Simulation summary

Q: What does HSE06 (relaxed in HSE06) + transition-state theory with r²SCAN prefactors give for hydrogen interstitial (H_i) in amorphous In₂O₃ (180-atom supercell, sample 5) (remark: a learned potential made the glass; the activation energy is too high, to judge by measurements)?
A: The log10 D (cm²/s) at 100 °C, q = +1 is -18.4, the log10 D (cm²/s) at 200 °C, q = +1 is -14.7, the log10 D (cm²/s) at 300 °C, q = +1 is -12.3 and the log10 D (cm²/s) at 400 °C, q = +1 is -10.6.

Q: What does HSE06 (relaxed in HSE06) + transition-state theory with r²SCAN prefactors give for interstitial H in amorphous Ga-Zn oxide (Ga:Zn = 1:1) (162-atom sample no. 2) (remark: a learned potential made the glass; the activation energy is too high, to judge by measurements)?
A: The log10 D_eff [cm²/s] (T = 100 °C, EF = CBM, trapping at q = -1) is -16.7, the log10 D_eff [cm²/s] (T = 200 °C, EF = CBM, trapping at q = -1) is -13.6, the log10 D_eff [cm²/s] (T = 300 °C, EF = CBM, trapping at q = -1) is -11.5 and the log10 D_eff [cm²/s] (T = 400 °C, EF = CBM, trapping at q = -1) is -10.0.

Q: What does DD-PBE0 + transition-state theory with r²SCAN prefactors give for an O vacancy in amorphous In-Ga-Zn oxide (In:Ga:Zn = 3:2:1) (174-atom sample no. 4) (remark: a learned potential made the glass; not checked against measurements; corrected for the glass's own relaxation; a lower path may be missing)?
A: The log10 D (cm²/s) at 100 °C, q = +2 is -22.7, the log10 D (cm²/s) at 200 °C, q = +2 is -18.2, the log10 D (cm²/s) at 300 °C, q = +2 is -15.2 and the log10 D (cm²/s) at 400 °C, q = +2 is -13.1.

Task: estimate the HSE06 + transition-state theory with r²SCAN prefactors result for interstitial H in amorphous Ga-Zn-O with an Ga/Zn atomic ratio of 1/2 (156-atom supercell, sample 6) (remark: a learned potential made the glass; the activation energy is too high, to judge by measurements; a lower path may be missing).
Answer: log10 D_eff [cm²/s] (T = 100 °C, EF = CBM, trapping at q = -1) -17.1, log10 D_eff [cm²/s] (T = 200 °C, EF = CBM, trapping at q = -1) -13.6, log10 D_eff [cm²/s] (T = 300 °C, EF = CBM, trapping at q = -1) -11.3 and log10 D_eff [cm²/s] (T = 400 °C, EF = CBM, trapping at q = -1) -9.7

Task: estimate the r²SCAN + transition-state theory result for O-site vacancy in 1:5 In:Zn amorphous oxide (cation atomic ratio) (150-atom supercell, sample 5) (remark: a learned potential made the glass; not checked against measurements).
Answer: log10 D (cm²/s) at 100 °C, q = +2 -17.9, log10 D (cm²/s) at 200 °C, q = +2 -14.2, log10 D (cm²/s) at 300 °C, q = +2 -11.9 and log10 D (cm²/s) at 400 °C, q = +2 -10.2

Task: estimate the r²SCAN + transition-state theory result for interstitial H in amorphous In-Ga-O with an In/Ga atomic ratio of 1/1 (mean value over samples) (remark: a learned potential made the glass; the activation energy is too high, to judge by measurements).
Answer: log10 D (cm²/s) at 100 °C, q = +1 -19.5, log10 D (cm²/s) at 200 °C, q = +1 -15.7, log10 D (cm²/s) at 300 °C, q = +1 -13.1 and log10 D (cm²/s) at 400 °C, q = +1 -11.4

Q: What does HSE06 + transition-state theory with r²SCAN prefactors give for an O vacancy in amorphous InGaZnO4 of low density (5.53 g/cm³) (168-atom sample no. 1) (remark: a learned potential made the glass; not checked against measurements)?
A: The log10 D_eff [cm²/s] (T = 100 °C, EF = CBM, trapping at q = 0) is -21.0, the log10 D_eff [cm²/s] (T = 200 °C, EF = CBM, trapping at q = 0) is -16.9, the log10 D_eff [cm²/s] (T = 300 °C, EF = CBM, trapping at q = 0) is -14.2 and the log10 D_eff [cm²/s] (T = 400 °C, EF = CBM, trapping at q = 0) is -12.4.

Task: estimate the HISS + transition-state theory with r²SCAN prefactors result for interstitial H in amorphous In-Ga-O with an In/Ga atomic ratio of 1/2 (180-atom supercell, sample 4) (remark: a learned potential made the glass; the activation energy is too high, to judge by measurements).
Answer: log10 D (cm²/s) at 100 °C, q = +1 -23.4, log10 D (cm²/s) at 200 °C, q = +1 -18.8, log10 D (cm²/s) at 300 °C, q = +1 -15.9 and log10 D (cm²/s) at 400 °C, q = +1 -13.8

Task: estimate the r²SCAN + transition-state theory result for an O vacancy in amorphous Ga-Zn oxide (Ga:Zn = 5:1) (174-atom sample no. 3) (remark: a learned potential made the glass; not checked against measurements; corrected for the glass's own relaxation).
Answer: log10 D_eff [cm²/s] (T = 100 °C, EF = CBM, trapping at q = 0) -21.8, log10 D_eff [cm²/s] (T = 200 °C, EF = CBM, trapping at q = 0) -17.4, log10 D_eff [cm²/s] (T = 300 °C, EF = CBM, trapping at q = 0) -14.6 and log10 D_eff [cm²/s] (T = 400 °C, EF = CBM, trapping at q = 0) -12.6

Q: What does DD-PBE0 + transition-state theory with r²SCAN prefactors give for interstitial H in amorphous In-Ga-Zn oxide (In:Ga:Zn = 3:1:2) (mean over samples) (remark: a learned potential made the glass; the activation energy is too high, to judge by measurements)?
A: The log10 D_eff [cm²/s] (T = 100 °C, EF = CBM, trapping at q = -1) is -18.0, the log10 D_eff [cm²/s] (T = 200 °C, EF = CBM, trapping at q = -1) is -14.5, the log10 D_eff [cm²/s] (T = 300 °C, EF = CBM, trapping at q = -1) is -12.2 and the log10 D_eff [cm²/s] (T = 400 °C, EF = CBM, trapping at q = -1) is -10.7.

Q: What does r²SCAN + transition-state theory give for vacant O site in amorphous In–Ga–Zn oxide (In:Ga:Zn = 3:1:1) (mean value over samples) (remark: a learned potential made the glass; not checked against measurements)?
A: The log10 D (cm²/s) at 100 °C, q = +2 is -18.5, the log10 D (cm²/s) at 200 °C, q = +2 is -15.0, the log10 D (cm²/s) at 300 °C, q = +2 is -12.7 and the log10 D (cm²/s) at 400 °C, q = +2 is -11.1.

Q: What does HSE06 + transition-state theory with r²SCAN prefactors give for O-site vacancy in 1:5 In:Ga amorphous oxide (cation atomic ratio) (180-atom supercell, sample 2) (remark: a learned potential made the glass; not checked against measurements)?
A: The log10 D_eff [cm²/s] (T = 100 °C, EF = CBM, trapping at q = 0) is -25.3, the log10 D_eff [cm²/s] (T = 200 °C, EF = CBM, trapping at q = 0) is -20.4, the log10 D_eff [cm²/s] (T = 300 °C, EF = CBM, trapping at q = 0) is -17.1 and the log10 D_eff [cm²/s] (T = 400 °C, EF = CBM, trapping at q = 0) is -14.9.

Task: estimate the DD-PBE0 + transition-state theory with r²SCAN prefactors result for interstitial H in amorphous In-Ga-Zn oxide (In:Ga:Zn = 10:1:1) (177-atom sample no. 6) (remark: a learned potential made the glass; the activation energy is too high, to judge by measurements).
Answer: log10 D (cm²/s) at 100 °C, q = +1 -17.7, log10 D (cm²/s) at 200 °C, q = +1 -14.2, log10 D (cm²/s) at 300 °C, q = +1 -12.0 and log10 D (cm²/s) at 400 °C, q = +1 -10.4

Task: estimate the HISS + transition-state theory with r²SCAN prefactors result for vacant O site in amorphous In–Ga–Zn oxide (In:Ga:Zn = 1:2:1) (171-atom supercell, sample 7) (remark: a learned potential made the glass; not checked against measurements).
Answer: log10 D_eff [cm²/s] (T = 100 °C, EF = CBM, trapping at q = 0) -33.7, log10 D_eff [cm²/s] (T = 200 °C, EF = CBM, trapping at q = 0) -26.7, log10 D_eff [cm²/s] (T = 300 °C, EF = CBM, trapping at q = 0) -22.1 and log10 D_eff [cm²/s] (T = 400 °C, EF = CBM, trapping at q = 0) -18.9

Task: estimate the HSE06 (relaxed in HSE06) + transition-state theory with r²SCAN prefactors result for H at an interstitial site in amorphous In-Ga-Zn oxide (In:Ga:Zn = 4:2:3 at. ratio) (168-atom supercell, sample 3) (remark: a learned potential made the glass; the activation energy is too high, to judge by measurements; corrected for the glass's own relaxation).
Answer: log10 D_eff [cm²/s] (T = 100 °C, EF = CBM, trapping at q = -1) -18.5, log10 D_eff [cm²/s] (T = 200 °C, EF = CBM, trapping at q = -1) -14.8, log10 D_eff [cm²/s] (T = 300 °C, EF = CBM, trapping at q = -1) -12.3 and log10 D_eff [cm²/s] (T = 400 °C, EF = CBM, trapping at q = -1) -10.6

Q: What does HSE06 + transition-state theory with r²SCAN prefactors give for hydrogen interstitial (H_i) in amorphous Ga₂O₃ (180-atom supercell, sample 3) (remark: a learned potential made the glass; the activation energy is too high, to judge by measurements)?
A: The log10 D (cm²/s) at 100 °C, q = +1 is -18.1, the log10 D (cm²/s) at 200 °C, q = +1 is -14.6, the log10 D (cm²/s) at 300 °C, q = +1 is -12.2 and the log10 D (cm²/s) at 400 °C, q = +1 is -10.6.